Within rev-vdW-DF2, CHCCH/Mo(110) is found to have a total net Bader charge summed over the adsorbate atoms of -1.66 e, an adsorption-induced work function shift Δφ for a surface area of 1.12 nm² per adsorbate of -0.27 eV and a top harmonic vibrational frequency of the adsorbed species of 2969 cm-1.

Ni(CH2CHCH)Cp adsorbed on Ni/Si-terminated NiSi(111) was studied in rev-vdW-DF2, where its total net Bader charge summed over the adsorbate atoms equals -1.91 e, its adsorption-induced work function shift Δφ for a surface area of 1.16 nm² per adsorbate equals -0.89 eV and its top harmonic vibrational frequency of the adsorbed species equals 3137 cm-1.

Within r²SCAN+rVV10, NiCp2 adsorbed on amorphous SiO2 with 4.1 OH per nm² (coverage 0.69 × 10¹⁴ cm⁻², molecular state) (remark: one small patch, and a learned potential made the glass; the surface is metastable, as it has a lower form) is found to have a q$_{ads}$ (Bader, net) of 0.06 e, a vacuum-level change caused by the adsorbate of -0.08 eV and an absolute value of the Hirshfeld magnetic moment on the adsorbate of 1.96 μB.

Within r²SCAN+rVV10, Ti(OMe)4 adsorbed on bare C54-TiSi2(001) (coverage 0.64 × 10¹⁴ cm⁻², molecular state) (remark: the thin slab distorts; the surface is metastable, as it has a lower form; a bond of the surface opens) is found to have a q$_{ads}$ (Bader, net) of -0.66 e and an adsorbate-induced work-function shift, Δφ of -0.31 eV.

Within r²SCAN+rVV10, pyridine adsorbed on Ge(100)-(2×1), with one Cl on each dimer atom (coverage 0.78 × 10¹⁴ cm⁻², molecular state) (remark: a bond of the surface opens) is found to have a q$_{ads}$ (Bader, net) of 0.21 e and a vacuum-level change caused by the adsorbate of -1.34 eV.

MoCp2 adsorbed on Si-terminated tetragonal MoSi2(112) was studied in rev-vdW-DF2, where its total net Bader charge summed over the adsorbate atoms equals -0.70 e, its adsorption-induced work function shift Δφ for a surface area of 1.65 nm² per adsorbate equals -0.44 eV and its top harmonic vibrational frequency of the adsorbed species equals 3144 cm-1.

Within rev-vdW-DF2, Ru(CO)(acac) adsorbed on the (0001) facet of Ru (acac: acetylacetonate) is found to have a total net Bader charge summed over the adsorbate atoms of -0.34 e, an adsorption-induced work function shift Δφ for a surface area of 1.59 nm² per adsorbate of -0.80 eV and a top harmonic vibrational frequency of the adsorbed species of 3120 cm-1.

Rh(cyclo[CH2CHCHCHCHCH])(MeCp) adsorbed on Rh(111) was studied in rev-vdW-DF2, where its total net Bader charge summed over the adsorbate atoms equals -0.29 e, its adsorption-induced work function shift Δφ for a surface area of 1.57 nm² per adsorbate equals -1.21 eV and its top harmonic vibrational frequency of the adsorbed species equals 3080 cm-1.

fluorinated α-Al$_{2}$O$_{3}$(0001) (15.3 bridging F/nm²) with adsorbed TiBr$_{4}$ (coverage 0.73 × 10¹⁴ cm⁻², molecular state) was studied in r²SCAN+rVV10, where its q$_{ads}$ (Bader, net) equals 0.04 e and its vacuum-level change caused by the adsorbate equals 0.03 eV.

Within rev-vdW-DF2, CHNHCHC/Ni(111) is found to have a total net Bader charge summed over the adsorbate atoms of -0.56 e, an adsorption-induced work function shift Δφ for a surface area of 0.85 nm² per adsorbate of -1.13 eV and a top harmonic vibrational frequency of the adsorbed species of 3408 cm-1.

Si(100)-(2×1) with one NH$_{2}$ and one H on each dimer (NH$_{2}$ all on the same side of the row) and adsorbed ClF$_{3}$ (coverage 0.85 × 10¹⁴ cm⁻², molecular state) was studied in r²SCAN+rVV10 (remark: at best metastable, as a reacted form is lower in r2SCAN+rVV10), where its q$_{ads}$ (Bader, net) equals -0.52 e and its vacuum-level change caused by the adsorbate equals 0.59 eV.

Within rev-vdW-DF2, Ti(CH$_{3}$) adsorbed on the Al-terminated (110) surface of γ-TiAl is found to have a total net Bader charge summed over the adsorbate atoms of -0.02 e, an adsorption-induced work function shift Δφ for a surface area of 1.37 nm² per adsorbate of -0.37 eV and a top harmonic vibrational frequency of the adsorbed species of 3007 cm-1.